Calculated properties

## ferroelectric Pca2_1 Hf₀.₅Zr₀.₅O₂(001) film sandwiched between O-terminated IrO₂(100) electrodes under short-circuit conditions, 10 cation planes thick, ordered alloy, rutile IrO2 strained to fit the film, abrupt single-domain model, polarization counted from cubic fluorite, at the interface that the polarization points away from
r²SCAN+rVV10 results
remark: not checked against measurements; the film became distorted at an interface; the film reconstructed here
density of atomic contacts across the interface between film-side Hf and electrode-side O: 6.3 per nm²
minimum distance between Hf in the film and O in the electrode: 2.15 Å
average length of interfacial contacts between Hf atoms of the film and O atoms of the electrode: 2.40 Å
density of atomic contacts across the interface between film-side Zr and electrode-side Ir: 7.6 per nm²
minimum distance between Zr in the film and Ir in the electrode: 2.89 Å
average length of interfacial contacts between Zr atoms of the film and Ir atoms of the electrode: 3.38 Å